Task: estimate the r2SCAN+rVV10//rev-vdW-DF2 result for the reaction Ru(acac)* + H* → Ru* + Hacac* on Ru(10-11) (Hacac: acetylacetone (enol), acac: acetylacetonate) (remark: the same calculation in rev-vdW-DF2 missed its lab check; close to its periodic image, so may depend on the cell's size; the saddle is only one stage's, and another may be higher; DFT didn't follow the whole path).
Answer: activation energy relative to the separately adsorbed reactants 1.70 eV